Computed values

| formula | symmetry | system | method | result |
|---|---|---|---|---|
| CsRbBi2S4 | C2 | +3.6% shear strain between [100] and [010] | HSE06 | mean nearest-neighbour distance 2.751 Å; shortest Cs–neighbor distance in the first coordination shell 3.445 Å; largest Cs–ligand distance in the first coordination shell 3.555 Å |
| SrCuGa | P4/nmm | lattice parameters set to SrRhGa values | PBEsol | mean nearest-neighbour distance 2.726 Å; mean distance between the copper site and the 4 closest atoms 2.495 Å |
| Mg2La | Fd-3m | lattice parameters set to Mg2Y values | PBEsol | mean nearest-neighbour distance 3.167 Å; mean distance between the lanthanum site and the 16 closest atoms 3.551 Å |
| Zn3TiRh4 | P4/mmm | on the lattice of Al3TiRh4 | r2SCAN | mean nearest-neighbour distance 2.603 Å; mean distance between the zinc site and the 8 closest atoms 2.604 Å |
| AsTe2 | C2/m | lattice parameters set to SbTe2 values | r2SCAN+D3(BJ) | mean nearest-neighbour distance 2.680 Å; mean distance between the arsenic site and the 5 closest atoms 2.925 Å |
| AlNbO4 | Cmmm | +2% biaxial strain in the (100) plane, other dimensions held | HSE06 | mean nearest-neighbour distance 1.966 Å; shortest Al–neighbor distance in the first coordination shell 1.946 Å; largest Al–ligand distance in the first coordination shell 2.011 Å |
| cuprite copper(I) oxide | - | uniaxially strained by +3% along [110], zero transverse strain | r2SCAN | mean nearest-neighbour distance 1.857 Å; shortest Cu–neighbor distance in the first coordination shell 1.855 Å; largest Cu–ligand distance in the first coordination shell 1.860 Å |
| Hf3NbCN3 | Pmmm | lattice parameters set to Hf3ZrCN3 values | r2SCAN | mean nearest-neighbour distance 2.273 Å; mean distance between the niobium site and the 6 closest atoms 2.301 Å |
| cobalt distannide | I4/mcm | uniaxially strained by +2.4% along [100], zero transverse strain | r2SCAN | mean nearest-neighbour distance 2.719 Å; shortest Co–neighbor distance in the first coordination shell 2.712 Å; largest Co–ligand distance in the first coordination shell 2.757 Å |
| HfNbV2C4 | P2/m | lattice parameters set to HfNbTi2C4 values | r2SCAN | mean nearest-neighbour distance 2.194 Å; mean distance between the vanadium site and the 6 closest atoms 2.177 Å |
| In3BP4 | Pmm2 | on the lattice of Ga3BP4 | HSE06 | mean nearest-neighbour distance 2.148 Å; mean distance between the indium site and the 4 closest atoms 2.390 Å |
| Zn2Sc6O | Fm-3m | lattice parameters set to Mg2Sc6O values | r2SCAN | mean nearest-neighbour distance 2.453 Å; mean distance between the zinc site and the 12 closest atoms 3.216 Å |